{"formula": "amorphous InGaO_x (In/Ga = 1/5)", "case": "O atom (of those within 4 Å) whose 1s level changes most at an O vacancy (charge 0)", "xc": "LAK with a full core hole on r2SCAN geometries", "remark": "such values missed their lab check; a learned potential made the glass; some sites include a lasting rearrangement of the glass", "centroid of the O K-edge absorption (over 528 to 548 eV, with 1 eV broadening, calibrated to ZnO's measured peak, mean over the 15 sites where it's bonded to 3 Ga) [eV]": 538.85, "centroid of the O K-edge absorption (over 528 to 548 eV, with 1 eV broadening, calibrated to ZnO's measured peak, mean over the 11 sites where it's bonded to 1 In and 2 Ga) [eV]": 538.65, "shift of the onset of the O K-edge absorption (relative to the same atom without the defect, mean over 32 sites) [eV]": -0.39, "shift of the onset of the O K-edge absorption (relative to the same atom without the defect, lowest of 32 sites) [eV]": -1.38, "shift of the onset of the O K-edge absorption (relative to the same atom without the defect, highest of 32 sites) [eV]": 0.45, "scatter (1σ) of the shift of the onset of the O K-edge absorption (over 32 sites) [eV]": 0.45}
{"formula": "amorphous In-Ga oxide (In:Ga = 1:1)", "case": "O atom (of those within 4 Å) whose 1s level changes most at an O vacancy (charge +2)", "xc": "r2SCAN with a full core hole", "remark": "such values missed their lab check; a learned potential made the glass; some sites aren't minima in HSE06; some sites include a lasting rearrangement of the glass", "centroid of the O K-edge absorption (over 528 to 548 eV, with 1 eV broadening, calibrated to ZnO's measured peak, mean over the 3 sites where it's bonded to 4 In) [eV]": 538.22, "centroid of the O K-edge absorption (over 528 to 548 eV, with 1 eV broadening, calibrated to ZnO's measured peak, mean over the 9 sites where it's bonded to 1 In and 2 Ga) [eV]": 538.80, "shift of the onset of the O K-edge absorption (relative to the same atom without the defect, mean over 38 sites) [eV]": -0.01, "shift of the onset of the O K-edge absorption (relative to the same atom without the defect, lowest of 38 sites) [eV]": -1.07, "shift of the onset of the O K-edge absorption (relative to the same atom without the defect, highest of 38 sites) [eV]": 0.68, "scatter (1σ) of the shift of the onset of the O K-edge absorption (over 38 sites) [eV]": 0.45}